SiH [P-3m1], -3% biaxial strain in the (0001) plane, other dimensions held by PET-MAD-S 1.6+D3(BJ) (machine-learned potential) (remark: without LO-TO splitting) -> highest zone-center phonon frequency 2209 cm-1